Computed values

With HSE, we obtain for C15 Rh2Lu an average DOS within approximately ±0.4 eV of the Fermi level of 0.515 states/eV per atom.

Calculations on neutral antisite Mg on the Pt sublattice (12-fold site) in tetragonal SnPt5Mg [P4/mmm] (supercell of 28 atoms) with r²SCAN yield an average DOS within approximately ±0.4 eV of the Fermi level of 0.443 states/eV per atom.

With r2SCAN+SOC, we obtain for Sc incorporated on the Mo sublattice in WC-type MoN [P-6m2] (with 25% scandium) an average DOS within approximately ±0.4 eV of the Fermi level of 0.269 states/eV per atom.

Calculations on Pd incorporated on the Ni sublattice in CuAu-type PtNi (substituted fraction x = 1/16) with HSE (remark: doubtful: the run may have ended in a false, metastable or unconverged electronic or spin state) yield an average DOS within approximately ±0.4 eV of the Fermi level of 0.341 states/eV per atom, a spin polarisation near the Fermi level of -31.52 %, a total spin moment per cell of 24.9 Bohr magnetons and a maximum local spin moment of 1.444 Bohr magnetons.

Calculations on a neutral Pd self-interstitial in monoclinic AgPdF4 [P2_1/c] (supercell of 24 atoms) with r2SCAN+SOC (remark: doubtful: the average over energy may be far from the value at the Fermi level itself, and can even change the other way) yield an average DOS within approximately ±0.4 eV of the Fermi level of 0.355 states/eV per atom.

Calculations on Ni substituting for Zn (next to 4 Au and 4 Rh) in Rh3AuZn4 [Pmmm] (1 in 16) with MS1 yield an average DOS within approximately ±0.4 eV of the Fermi level of 0.415 states/eV per atom.

Calculations on a neutral Pd vacancy in cubic AlPdV6 [Pm-3] (supercell of 32 atoms) with r²SCAN yield an average DOS within approximately ±0.4 eV of the Fermi level of 1.278 states/eV per atom.

Calculations on hexagonal Mn2Hf [P6_3/mmc] with HSE03 yield an average DOS within approximately ±0.4 eV of the Fermi level of 0.625 states/eV per atom, a spin polarisation near the Fermi level of -10.43 % and a maximum local spin moment of 2.973 Bohr magnetons.

With GGA-PBEsol, we obtain for Fe incorporated on the Ir sublattice (next to 8 Ir and 4 Rh) in tetragonal RhIr6V [P4/mmm] (substituted fraction x = 1/24) an average DOS within approximately ±0.4 eV of the Fermi level of 0.928 states/eV per atom, a spin polarisation near the Fermi level of -1.93 %, a total spin moment per cell of 2.734 Bohr magnetons and a maximum local spin moment of 2.504 Bohr magnetons.

Calculations on monoclinic Ni3Pt4Mo [C2/m] with GGA-PBEsol (remark: doubtful: it relaxed to a cell whose proportions differ from the given one's by over 8%) yield an average DOS within approximately ±0.4 eV of the Fermi level of 1.350 states/eV per atom, a spin polarisation near the Fermi level of -9.89 % and a maximum local spin moment of 0.274 Bohr magnetons.

Calculations on Ge incorporated on the Al sublattice (3-fold site) in rhombohedral Al2Ga2N3P [R3m] (substituted fraction x = 1/8) with HSE yield an average DOS within approximately ±0.4 eV of the Fermi level of 0.099 states/eV per atom.

With optPBE-vdW, we obtain for monoclinic Y6Te3Se2 [C2/m] an average DOS within approximately ±0.4 eV of the Fermi level of 0.639 states/eV per atom.

Calculations on rock-salt TiC [Fm-3m] with rev-vdW-DF2 yield an average DOS within approximately ±0.4 eV of the Fermi level of 0.159 states/eV per atom.

Calculations on Zn incorporated on the Pt sublattice in α-Pt2Si (substituted fraction x = 1/16) with r²SCAN yield an average DOS within approximately ±0.4 eV of the Fermi level of 0.301 states/eV per atom.

With HSE, we obtain for Ba2AgCu [R3m] an average DOS within approximately ±0.4 eV of the Fermi level of 0.636 states/eV per atom.

Calculations on neutral antisite W on the Rh sublattice (next to 10 Rh and 2 W) in hexagonal Rh5W [P-62m] (supercell of 36 atoms) with GGA-PBEsol yield an average DOS within approximately ±0.4 eV of the Fermi level of 0.965 states/eV per atom.

Calculations on Ni substituting for Cu in TiCoCuAl [F-43m] (1 in 8) with GGA-PBEsol yield an average DOS within approximately ±0.4 eV of the Fermi level of 0.750 states/eV per atom.

With SCAN+rVV10, we obtain for orthorhombic ordered Ti0.75Hf0.25 [Cmcm] an average DOS within approximately ±0.4 eV of the Fermi level of 1.139 states/eV per atom.

With MS1, we obtain for orthorhombic Ir4Mo11La [Immm] (two solute atoms near each other) (remark: doubtful: the cell's symmetry or starting geometry may have kept it from a lower structure) an average DOS within approximately ±0.4 eV of the Fermi level of 1.102 states/eV per atom.

With HSE, we obtain for neutral antisite La on the Mn sublattice in rhombohedral Ir3MnLa2 [R-3m] (supercell of 24 atoms) an average DOS within approximately ±0.4 eV of the Fermi level of 0.462 states/eV per atom, a spin polarisation near the Fermi level of 4.47 %, a total spin moment per cell of 11.81 Bohr magnetons and a maximum local spin moment of 4.038 Bohr magnetons.

Calculations on monoclinic NiRh4Fe [Pm] with r²SCAN yield an average DOS within approximately ±0.4 eV of the Fermi level of 1.113 states/eV per atom, a spin polarisation near the Fermi level of -6.68 % and a maximum local spin moment of 3.235 Bohr magnetons.

Calculations on cubic SnFeRuZr [P-43m] with OFR2 yield an average DOS within approximately ±0.4 eV of the Fermi level of 0.320 states/eV per atom.

With optPBE-vdW, we obtain for neutral antisite Fe on the P sublattice in hexagonal Fe3W2P [P6_3/mmc] (supercell of 36 atoms) an average DOS within approximately ±0.4 eV of the Fermi level of 1.168 states/eV per atom, a spin polarisation near the Fermi level of -25.74 %, a total spin moment per cell of 25.17 Bohr magnetons and a maximum local spin moment of 1.402 Bohr magnetons.

Calculations on a neutral Y vacancy (15-fold site) in orthorhombic AlY3N [Cmcm] (supercell of 30 atoms) with HSE yield an average DOS within approximately ±0.4 eV of the Fermi level of 0.486 states/eV per atom.